DFT results

With HSE06, we obtain for CsRbAg2ZrTe4 (P2) a calculated width of the largest electronic gap close to EF of 2.053 eV and a calculated highest occupied to lowest unoccupied eigenvalue gap of 2.053 eV.